Relaxed structures from a DFT study of C on Sb's site at the Ga core of the 30° Shockley partial in GaSb (F-43m)

They can include metastable forms and reference structures, such as a clean host or a free molecule. Learned potentials proposed many of the starting structures, and made any amorphous part.

The defect in the dipole's cell (CGa288Sb287, charge -1), relaxed in r2SCAN:
576
Lattice="23.1983 -21.2788 1.0439 21.9976 21.2788 -0.9209 0 0 17.3492" pbc="T T T"
Sb 13.513 10.205 -0.393
Ga 16.03 11.111 -0.266
Ga 31.082 11.053 -0.315
Sb 16.044 13.788 -0.257
Sb 18.604 6.649 -0.195
Sb 26.134 6.621 -0.16
Ga 21.119 7.516 -0.16
Ga 28.631 7.498 -0.219
Sb 21.087 10.171 -0.175
Sb 28.596 10.151 -0.225
Ga 23.596 11.046 -0.169
Ga 18.584 14.613 -0.153
Ga 26.095 14.586 -0.163
Sb 23.713 3.085 -0.073
Ga 18.673 3.994 -0.122
Ga 26.208 3.967 -0.101
Sb 23.594 13.703 -0.132
Sb 26.12 17.242 -0.085
Sb 18.658 17.266 -0.062
Ga 21.173 18.162 -0.032
Ga 23.841 0.431 0.056
Ga 16.463 0.455 0.061
Sb 14.019 -0.48 0.151
Ga 14.038 -3.145 0.305
Ga 29.075 -3.096 0.266
Sb 31.692 -7.498 0.435
Sb 34.231 -3.875 0.432
Ga 11.613 -6.833 0.5
Ga 34.209 -6.55 0.539
Sb 11.63 -4.217 0.508
Sb 9.082 -7.592 0.64
Ga 6.609 -3.136 0.773
Ga 36.77 -3.003 0.93
Sb 6.646 -0.456 0.934
Ga 4.208 0.478 1.045
Sb 44.516 -0.445 1.145
Sb 36.907 -0.353 1.197
Ga 42.008 0.449 1.179
Sb 4.561 3.12 1.303
Ga 7.117 3.99 1.375
Ga 37.324 3.979 1.538
Sb 7.176 6.652 1.478
Sb 37.358 6.637 1.627
Ga 9.712 7.507 1.692
Sb 12.358 3.051 1.832
Sb 34.828 3.191 1.82
Ga 32.374 7.537 1.787
Sb 32.349 10.182 1.822
Ga 12.253 11.109 1.755
Ga 14.865 3.988 1.95
Sb 14.808 6.65 1.862
Sb 29.895 6.623 1.937
Sb 17.299 10.209 1.921
Sb 10.365 -0.675 2.01
Ga 29.964 3.966 1.999
Sb 22.376 6.628 2.019
Ga 17.324 7.545 1.951
Ga 24.881 7.503 2.01
Sb 24.845 10.157 1.997
Ga 27.345 11.034 1.953
Ga 19.824 11.064 1.988
Sb 19.832 13.721 2.021
Sb 27.333 13.686 1.987
Ga 22.344 14.602 2.042
Sb 32.51 -0.449 2.145
Sb 19.943 3.101 2.073
Sb 27.474 3.083 2.068
Ga 22.449 3.973 2.083
Sb 22.396 17.26 2.13
Ga 24.902 18.152 2.11
Sb 25.148 -0.454 2.214
Ga 20.103 0.45 2.247
Ga 27.647 0.429 2.169
Ga 22.74 -17.277 2.334
Sb 17.614 -0.445 2.291
Ga 12.734 0.441 2.263
Sb 20.23 -18.172 2.355
Sb 22.82 -14.62 2.422
Ga 25.331 -13.73 2.437
Ga 22.829 -6.643 2.439
Sb 22.773 -3.987 2.372
Ga 17.756 -3.1 2.397
Ga 25.278 -3.108 2.377
Ga 17.839 -13.73 2.477
Sb 17.85 -11.075 2.514
Sb 25.363 -11.071 2.471
Ga 20.346 -10.185 2.468
Ga 27.878 -10.188 2.519
Sb 20.328 -7.529 2.454
Sb 27.875 -7.53 2.494
Ga 15.316 -6.664 2.536
Sb 15.275 -4.008 2.483
Sb 30.356 -3.982 2.481
Ga 32.87 -3.062 2.532
Ga 30.391 -6.64 2.577
Ga 10.339 -3.267 2.616
Ga 34.828 0.659 2.61
Sb 32.939 -11.092 2.686
Ga 12.852 -10.227 2.662
Sb 12.837 -7.584 2.695
Sb 35.473 -7.493 2.742
Ga 7.83 -6.722 2.828
Sb 7.843 -4.076 2.888
Ga 38.003 -6.631 2.976
Ga 8.101 0.45 2.998
Sb 38.052 -3.975 3.07
Ga 40.602 -3.126 3.158
Sb 3.013 -0.456 3.204
Ga 0.527 0.453 3.254
Sb 40.854 -0.472 3.37
Ga 38.382 0.398 3.377
Sb 8.427 3.068 3.53
Sb 38.527 3.078 3.697
Ga 36.125 7.521 3.824
Ga 10.995 3.89 3.924
Sb 10.991 6.581 3.894
Ga 33.633 4.154 3.979
Sb 33.597 6.76 3.976
Ga 13.512 7.513 4.007
Sb 13.513 10.191 3.954
Ga 31.104 11.035 4.021
Sb 18.591 6.654 4.143
Ga 28.646 7.507 4.113
Sb 28.604 10.16 4.11
Ga 16.036 11.079 4.091
Sb 16.052 13.743 4.12
Sb 16.151 3.1 4.164
Sb 31.213 3.082 4.16
Ga 18.664 3.993 4.218
Ga 26.217 3.964 4.234
Sb 26.149 6.62 4.174
Ga 21.111 7.516 4.178
Sb 21.083 10.173 4.16
Ga 23.593 11.053 4.167
Sb 23.597 13.713 4.201
Ga 18.579 14.604 4.197
Ga 26.104 14.595 4.171
Sb 26.153 17.256 4.248
Ga 31.287 0.401 4.33
Sb 23.721 3.086 4.261
Sb 18.629 17.26 4.291
Ga 21.148 18.153 4.314
Sb 28.815 -0.459 4.404
Sb 21.404 -0.447 4.401
Ga 23.896 0.435 4.379
Ga 16.298 0.453 4.43
Sb 23.977 -18.164 4.499
Ga 26.503 -17.266 4.52
Ga 21.513 -3.101 4.532
Sb 13.795 -0.473 4.545
Ga 19.008 -17.282 4.552
Sb 19.075 -14.623 4.633
Sb 26.585 -14.608 4.61
Ga 21.573 -13.731 4.601
Sb 21.595 -11.072 4.636
Ga 24.1 -10.186 4.636
Sb 24.087 -7.529 4.619
Ga 26.598 -6.651 4.648
Ga 19.077 -6.648 4.625
Sb 19.021 -3.993 4.563
Sb 26.547 -3.996 4.571
Ga 14.012 -3.125 4.646
Ga 29.056 -3.104 4.615
Ga 29.11 -13.725 4.679
Sb 29.152 -11.061 4.703
Ga 16.606 -10.194 4.695
Sb 16.584 -7.542 4.688
Sb 14.126 -11.116 4.785
Ga 31.678 -10.174 4.827
Sb 31.696 -7.499 4.773
Sb 34.246 -3.877 4.778
Ga 11.552 -6.661 4.85
Ga 34.218 -6.558 4.874
Sb 11.526 -3.988 4.862
Sb 9.079 -7.591 4.978
Ga 6.665 -3.147 5.104
Ga 34.908 0.677 5.133
Ga 36.815 -3.069 5.25
Sb 6.886 -0.476 5.211
Ga 4.374 0.451 5.335
Sb 44.487 -0.457 5.539
Sb 37.204 -0.453 5.642
Ga 42.008 0.45 5.609
Sb 4.578 3.109 5.629
Ga 7.125 3.98 5.692
Sb 7.184 6.646 5.803
Ga 37.344 4.035 5.903
Sb 37.366 6.675 5.984
Ga 9.717 7.506 6.023
Sb 34.876 3.171 6.064
Ga 12.252 11.114 6.094
Sb 12.32 3.033 6.189
Sb 14.796 6.633 6.209
Ga 32.371 7.55 6.19
Sb 32.349 10.189 6.189
Ga 14.846 3.964 6.297
Ga 29.95 3.974 6.31
Sb 29.89 6.63 6.28
Ga 17.315 7.533 6.301
Ga 24.885 7.5 6.341
Sb 17.297 10.199 6.28
Sb 24.844 10.154 6.33
Ga 27.345 11.027 6.29
Ga 19.823 11.057 6.327
Sb 27.327 13.678 6.327
Sb 32.766 -0.38 6.426
Sb 19.95 3.101 6.404
Sb 27.466 3.082 6.414
Ga 22.455 3.972 6.418
Sb 22.38 6.627 6.352
Sb 19.836 13.714 6.362
Ga 22.348 14.601 6.38
Ga 24.909 18.158 6.435
Ga 20.133 0.449 6.544
Sb 22.403 17.259 6.461
Sb 17.651 -0.451 6.562
Sb 25.111 -0.458 6.59
Ga 27.595 0.429 6.571
Sb 20.231 -18.166 6.714
Ga 22.739 -17.27 6.685
Sb 22.77 -3.988 6.717
Ga 17.759 -3.107 6.72
Ga 25.275 -3.11 6.722
Sb 22.819 -14.613 6.765
Ga 17.853 -13.718 6.821
Ga 25.329 -13.719 6.778
Sb 25.365 -11.061 6.809
Ga 20.35 -10.181 6.812
Sb 20.327 -7.526 6.8
Sb 27.887 -7.516 6.832
Ga 22.828 -6.643 6.784
Sb 15.279 -4.016 6.801
Sb 30.381 -3.956 6.816
Ga 12.567 0.425 6.763
Sb 17.854 -11.066 6.858
Ga 27.883 -10.177 6.86
Ga 15.323 -6.673 6.86
Ga 30.408 -6.62 6.913
Ga 32.899 -3.015 6.87
Sb 32.94 -11.092 7.023
Ga 12.862 -10.251 6.959
Sb 12.845 -7.604 6.956
Sb 35.468 -7.487 7.089
Ga 10.307 -3.261 7.138
Ga 7.824 -6.737 7.171
Ga 37.999 -6.632 7.336
Sb 7.82 -4.094 7.258
Sb 38.035 -3.975 7.449
Ga 40.582 -3.119 7.519
Sb 3.065 -0.448 7.487
Ga 7.929 0.479 7.494
Ga 0.575 0.454 7.577
Sb 10.285 -0.666 7.745
Sb 40.769 -0.459 7.782
Sb 8.388 3.093 7.884
Ga 38.29 0.46 7.953
Sb 38.503 3.123 8.081
Sb 10.982 6.594 8.237
Ga 36.124 7.529 8.189
Ga 10.973 3.905 8.272
Ga 33.666 3.963 8.311
Sb 33.641 6.627 8.313
Ga 13.507 7.523 8.347
Sb 13.514 10.205 8.294
Sb 28.597 10.147 8.449
Ga 31.086 11.044 8.368
Ga 16.032 11.105 8.442
Sb 16.171 3.094 8.499
Sb 31.186 3.112 8.492
Sb 18.604 6.649 8.48
Sb 26.137 6.619 8.515
Ga 21.119 7.516 8.514
Ga 28.635 7.494 8.458
Sb 21.086 10.171 8.498
Ga 23.595 11.047 8.503
Sb 23.593 13.703 8.539
Sb 16.047 13.778 8.489
Ga 18.585 14.61 8.534
Ga 26.094 14.586 8.508
Ga 31.448 0.474 8.591
Sb 23.716 3.084 8.603
Ga 18.674 3.994 8.552
Ga 26.213 3.965 8.578
Sb 26.119 17.242 8.586
Sb 18.653 17.263 8.624
Sb 28.946 -0.446 8.71
Ga 23.85 0.431 8.743
Ga 16.462 0.454 8.734
Ga 21.17 18.16 8.651
Sb 23.99 -18.163 8.838
Ga 26.514 -17.266 8.85
Sb 14.018 -0.481 8.824
Sb 21.353 -0.446 8.755
Ga 19.005 -17.279 8.913
Sb 26.591 -14.608 8.941
Ga 21.574 -13.729 8.945
Sb 19.005 -3.989 8.903
Sb 26.564 -3.983 8.909
Ga 21.5 -3.1 8.871
Sb 19.074 -14.62 8.982
Ga 29.119 -13.732 9.01
Sb 21.601 -11.07 8.976
Sb 29.155 -11.064 9.039
Ga 16.594 -10.198 9.039
Ga 24.106 -10.181 8.977
Sb 16.568 -7.542 9.031
Sb 24.098 -7.523 8.957
Ga 19.061 -6.646 8.967
Ga 26.611 -6.639 8.986
Ga 14.038 -3.146 8.978
Ga 29.08 -3.096 8.953
Sb 14.103 -11.093 9.135
Sb 31.694 -7.493 9.114
Sb 34.226 -3.859 9.134
Ga 31.679 -10.169 9.163
Ga 11.613 -6.835 9.17
Ga 34.211 -6.539 9.218
Sb 11.629 -4.219 9.179
Sb 9.084 -7.598 9.316
Ga 6.608 -3.135 9.444
Ga 36.781 -3.034 9.629
Sb 6.643 -0.455 9.604
Ga 4.205 0.481 9.715
Sb 44.525 -0.45 9.88
Ga 42.021 0.444 9.967
Sb 4.562 3.123 9.976
Ga 7.117 3.995 10.048
Sb 37.029 -0.425 10.155
Sb 7.179 6.659 10.153
Ga 37.332 3.988 10.33
Sb 37.364 6.643 10.342
Ga 9.715 7.518 10.368
Ga 12.257 11.136 10.435
Sb 12.359 3.05 10.505
Sb 34.848 3.155 10.52
Sb 14.81 6.647 10.539
Ga 32.384 7.521 10.491
Sb 32.352 10.17 10.507
Ga 14.866 3.986 10.625
Sb 29.897 6.623 10.618
Ga 17.327 7.536 10.633
Sb 17.307 10.197 10.612
Ga 27.345 11.032 10.626
Sb 10.363 -0.674 10.673
Sb 19.944 3.098 10.745
Ga 29.964 3.967 10.693
Sb 22.377 6.627 10.692
Ga 24.881 7.503 10.683
Sb 24.845 10.157 10.669
Ga 19.828 11.061 10.664
Sb 19.84 13.717 10.701
Sb 27.334 13.685 10.658
Ga 22.351 14.597 10.718
Sb 27.477 3.081 10.751
Ga 22.449 3.973 10.757
Sb 22.402 17.253 10.805
Ga 24.907 18.15 10.784
Sb 25.165 -0.451 10.903
Sb 32.573 -0.421 10.852
Ga 12.732 0.44 10.935
Ga 20.101 0.447 10.921
Ga 27.673 0.428 10.877
Ga 22.745 -17.274 11.026
Sb 22.775 -3.984 11.048
Sb 17.612 -0.446 10.965
Sb 20.236 -18.172 11.064
Sb 22.823 -14.616 11.104
Ga 25.335 -13.726 11.116
Sb 25.368 -11.066 11.148
Ga 20.347 -10.183 11.148
Sb 20.329 -7.527 11.131
Ga 22.831 -6.64 11.116
Ga 17.755 -3.102 11.071
Ga 25.28 -3.105 11.056
Ga 17.845 -13.728 11.173
Sb 17.852 -11.074 11.196
Ga 27.884 -10.179 11.196
Sb 27.885 -7.519 11.171
Ga 15.315 -6.666 11.209
Sb 15.274 -4.009 11.156
Sb 30.376 -3.963 11.163
Ga 12.852 -10.23 11.33
Ga 30.401 -6.62 11.258
Ga 10.338 -3.266 11.286
Ga 32.895 -3.035 11.263
Sb 32.945 -11.077 11.362
Sb 12.835 -7.586 11.364
Sb 35.481 -7.457 11.427
Ga 34.907 0.638 11.383
Ga 7.829 -6.721 11.5
Sb 7.843 -4.076 11.559
Ga 37.992 -6.545 11.706
Ga 8.104 0.453 11.665
Ga 40.596 -3.116 11.84
Sb 38.02 -3.86 11.853
Sb 3.043 -0.459 11.887
Ga 0.568 0.453 11.953
Sb 40.768 -0.465 12.142
Sb 8.429 3.071 12.202
Sb 38.501 2.996 12.471
Ga 36.114 7.548 12.511
Ga 38.22 0.234 12.585
Ga 10.996 3.892 12.597
Sb 10.994 6.585 12.567
Sb 13.516 10.199 12.626
Ga 33.665 4.089 12.697
Sb 33.612 6.713 12.671
Ga 13.514 7.518 12.68
Ga 31.101 11.04 12.694
Sb 16.151 3.097 12.838
Sb 18.597 6.643 12.818
Sb 26.146 6.622 12.848
Ga 28.642 7.51 12.79
Sb 21.088 10.17 12.835
Sb 28.602 10.161 12.784
Ga 16.035 11.09 12.769
Ga 23.597 11.05 12.842
Sb 16.059 13.759 12.8
Ga 26.109 14.592 12.845
Sb 23.72 3.087 12.936
Sb 31.222 3.083 12.85
Ga 18.666 3.984 12.893
Ga 26.214 3.966 12.911
Ga 21.112 7.514 12.853
Sb 23.604 13.708 12.876
Ga 18.589 14.609 12.874
Sb 26.157 17.253 12.921
Sb 18.638 17.258 12.962
Ga 21.157 18.143 12.989
Sb 21.401 -0.447 13.074
Sb 28.886 -0.447 13.103
Ga 23.891 0.436 13.054
Ga 31.384 0.411 13.063
Ga 16.294 0.45 13.103
Sb 23.995 -18.162 13.181
Ga 26.516 -17.257 13.197
Sb 19.02 -3.991 13.237
Sb 26.554 -3.989 13.247
Ga 21.512 -3.1 13.206
Sb 13.791 -0.474 13.218
Ga 18.978 -17.321 13.262
Sb 19.066 -14.649 13.322
Sb 26.597 -14.598 13.287
Ga 21.563 -13.742 13.282
Sb 21.592 -11.079 13.313
Ga 24.098 -10.187 13.311
Sb 24.089 -7.528 13.294
Ga 19.076 -6.646 13.301
Ga 26.601 -6.646 13.323
Ga 14.01 -3.125 13.319
Ga 29.065 -3.097 13.293
Ga 29.122 -13.707 13.354
Sb 29.17 -11.038 13.378
Ga 16.604 -10.189 13.373
Sb 16.583 -7.538 13.363
Sb 31.736 -7.444 13.446
Sb 14.118 -11.096 13.462
Ga 31.699 -10.131 13.5
Ga 11.549 -6.657 13.52
Ga 34.261 -6.436 13.544
Sb 11.524 -3.984 13.534
Sb 34.375 -3.723 13.464
Sb 9.076 -7.587 13.65
Ga 6.669 -3.146 13.777
Sb 6.91 -0.477 13.884
Ga 35.362 0.486 13.877
Ga 36.957 -2.443 14.018
Ga 4.406 0.453 14.009
Sb 44.519 -0.47 14.221
C 37.167 -0.402 14.248
Ga 42.042 0.417 14.299
Sb 4.59 3.112 14.303
Ga 7.133 3.986 14.366
Sb 7.191 6.653 14.476
Ga 37.344 4.109 14.597
Sb 34.948 3.064 14.747
Sb 37.361 6.728 14.667
Ga 9.723 7.518 14.694
Ga 12.257 11.137 14.76
Sb 12.32 3.031 14.863
Sb 14.797 6.631 14.88
Ga 32.367 7.552 14.855
Sb 17.305 10.188 14.943
Sb 32.346 10.192 14.858
Ga 14.846 3.962 14.97
Ga 29.949 3.977 14.991
Sb 22.379 6.627 15.027
Sb 29.887 6.632 14.954
Ga 17.318 7.524 14.971
Ga 24.883 7.502 15.016
Sb 24.844 10.155 15.006
Ga 27.344 11.029 14.966
Ga 19.827 11.055 15.001
Sb 19.845 13.711 15.035
Sb 27.328 13.679 15.003
Sb 32.938 -0.359 15.127
Sb 19.949 3.099 15.08
Sb 27.464 3.084 15.088
Ga 22.453 3.973 15.093
Ga 22.356 14.595 15.055
Sb 22.41 17.252 15.136
Ga 24.916 18.154 15.109
Sb 17.646 -0.451 15.235
Ga 20.128 0.448 15.216
Ga 27.596 0.429 15.233
Sb 25.112 -0.456 15.257
Sb 20.253 -18.193 15.395
Ga 22.747 -17.269 15.361
Sb 22.822 -14.614 15.441
Sb 22.77 -3.986 15.391
Ga 17.758 -3.105 15.395
Ga 25.273 -3.108 15.394
Ga 12.567 0.425 15.439
Ga 17.856 -13.704 15.499
Ga 25.331 -13.717 15.453
Sb 17.857 -11.056 15.533
Sb 25.368 -11.059 15.483
Ga 20.351 -10.175 15.486
Ga 27.886 -10.172 15.533
Sb 20.328 -7.522 15.474
Sb 27.893 -7.512 15.504
Ga 15.321 -6.668 15.534
Ga 22.828 -6.64 15.457
Sb 15.277 -4.013 15.476
Sb 30.391 -3.95 15.487
Ga 32.904 -2.996 15.52
Ga 12.853 -10.233 15.633
Sb 12.84 -7.59 15.63
Ga 30.413 -6.611 15.583
Sb 32.947 -11.077 15.694
Sb 35.469 -7.457 15.747
Ga 7.824 -6.733 15.844
Ga 10.308 -3.26 15.815
Sb 7.82 -4.091 15.934
Ga 37.975 -6.536 15.958
Ga 38.005 0.262 16.008
Sb 38.036 -3.846 16.076
Ga 40.603 -3.093 16.186
Sb 3.099 -0.453 16.156
Ga 0.62 0.451 16.235
Ga 7.935 0.48 16.174
Sb 10.288 -0.667 16.43
Sb 40.629 -0.436 16.375
Sb 8.39 3.094 16.56
Sb 38.468 2.972 16.665
Ga 10.975 3.906 16.946
Ga 33.682 3.953 16.933
Sb 10.983 6.594 16.908
Ga 36.105 7.564 16.857
Sb 33.637 6.624 16.967
Ga 13.508 7.524 17.015
Ga 31.46 0.456 17.211
Sb 16.17 3.094 17.174
Sb 31.199 3.103 17.156
Sb 21.346 -0.446 17.426
Sb 28.946 -0.446 17.364
Sb 24.005 -18.166 17.507
Ga 26.523 -17.265 17.523
Ga 21.499 -3.099 17.545
Ga 18.951 -17.327 17.556
Sb 19.057 -14.653 17.646
Sb 26.595 -14.608 17.613
Ga 21.556 -13.746 17.615
Sb 21.594 -11.082 17.647
Ga 24.1 -10.188 17.649
Sb 24.095 -7.528 17.629
Ga 19.061 -6.643 17.64
Sb 19.005 -3.987 17.577
Sb 26.561 -3.986 17.58
Ga 29.121 -13.733 17.684
Sb 29.156 -11.066 17.711
Ga 16.593 -10.19 17.711
Sb 16.567 -7.536 17.705
Ga 26.608 -6.643 17.656
Sb 14.094 -11.067 17.809
Ga 31.679 -10.173 17.837
